hexagonal Fe2Mo (space group P63/mmc, hexagonal) by HSEsol => N(E) within ~0.4 eV of EF 0.428 states/eV per atom, near-EF spin polarization 12.67 %, highest spin moment of any atom 2.929 μB
orthorhombic SrCa3AgPd3 (space group Pmm2, orthorhombic) by SOGGA => N(E) within ~0.4 eV of EF 0.375 states/eV per atom